HfOsP [P31m], As substituting for P (next to 6 Hf and 3 Os), 1 in 9; DFT-PBEsol; density of states within about 0.4 eV of the Fermi level: 0.447 states/eV per atom
tetragonal Au5 Cu1 Mn1 [No. 123]; DFT-HSE06 (remark: doubtful); spin polarisation near the Fermi level: -4.50 %
orthorhombic Co1 Fe2 Mn1(110) [No. 25], 10.2 Å thick; DFT-r2SCAN; computed band gap: 0.00 eV
tetragonal Al2 Nb3(100) [No. 127], 17.4 Å thick; mBEEF; work function: 4.24 eV
trigonal Mo3 Se7 Ta1 Te1 [No. 156], neutral Mo monovacancy (site 3 of 3), 36-atom supercell; r2SCAN+rVV10; density of states within about 0.4 eV of the Fermi level: 0.445 states/eV per atom
tetradymite-type Sb2SeTe2, Bi dopant on a Sb site, 1-in-14 replacement; DFT (LDA) (remark: doubtful: it includes the strain energy of another functional's geometry); substitution energy: -0.27 eV
orthorhombic Nb1 S1 Se3 W1 [No. 31]; rVV10; lowest optical phonon at the zone centre (negative if imaginary): 19.30 cm⁻¹
hexagonal Ba1 Ga1 Pd2(10-10) [No. 194], 3.8 Å thick; mBEEF; work function: 2.69 eV
monoclinic ordered Ga0.75Al0.125In0.125Se0.5S0.5 [No. 8]; PET-MAD-S 1.6+D3(BJ) (machine-learned potential); bulk modulus: 35 GPa
tetragonal Al2 Ba1 Ge2 [No. 139], Sn dopant on a Ge site, 1-in-10 replacement; DFT-r2SCAN; density of states within about 0.4 eV of the Fermi level: 0.208 states/eV per atom
cubic ordered FeSi0.25Ge0.75 [No. 229]; DFT-PBEsol; formation energy: -0.20 eV/atom
ZnTe [F-43m], V substituting for Zn, 25% V; revM06 (remark: doubtful); computed widest gap near the Fermi level: 2.429 eV; computed gap between filled and empty levels: 2.429 eV [measured: undoped ZnTe (F-43m): band gap = 2.26 eV (298 K)]